DFT (PBEsol) predicts that Li4YTaO6 (space group C2) (+1.6% uniaxial strain along [100]) has a hole mass (harmonic mean over directions) of 1.652 m_e, an energy relative to the unstrained cell of 0.590 meV/atom and a uniaxial stress, positive in tension of 1.412 GPa.